DFT results

V2Bi2Al2O9 [Pbam] was studied in r²SCAN, where its net magnetic moment μ equals 0.00 μB/atom.